Q: What does DFT-LDA give for Sr2PbS4 (P21/m)?
A: The formation energy from the elements is -1.37 eV/atom.

Task: estimate the SevenNet-0 (machine-learned potential) result for W2N (P63/mmc).
Answer: formation energy from the elements -0.14 eV/atom
In the lab, W2N (Fm-3m) shows a formation enthalpy of -17 kcal/mol (298 K).